{"compound": "ZnInGaO4 (indium gallium zinc oxide)", "space_group": "R3m", "system": "tin atom occupying an indium lattice site, modeled as ordered, 1 x 10^20 defects per cm^3 of charge +1, ignoring phonon scattering by free carriers, mean over all directions", "method": "r2SCAN + T-matrix and Boltzmann transport", "remark": "this method missed its lab check on dopants that give free carriers; the defect's scattering is probably a little low; the real, disordered material conducts heat much less well", "lattice thermal conductivity at 300 K with defect scattering from force-constant changes only [W/(m K)]": 24.1}